DFT results

With r²SCAN, we obtain for the (110) face of FePt4Pd [P4/mmm] (5.8-Å-thick slab) a workfunction of 5.23 eV.
With r2SCANh, we obtain for Cd2MnNbO6 [C2] (remark: not the ground state) a total magnetic moment per atom of 0.40 μB per atom.